Simulation summary

At the rev-vdW-DF2 level, the band of the Si-O stretch of OH bonded to Hf and Si (one mode per cell) at the reacting site after the step Si-O-H* + HfCl4 → Si-O-HfCl3* + HCl (earlier: SiCl4 binds at O-H and loses Cl as HCl, then H2O replaces the grafted group's Cl with OH, releasing HCl (three times)) on α-cristobalite SiO2(101) slab bearing 4.9 single silanols (≡Si-OH) per square nanometer of surface (lateral cell size 1.6 nm²) (remark: the product may have lower forms) shows a bond length averaged over the stretching bonds of 1.686 angstrom.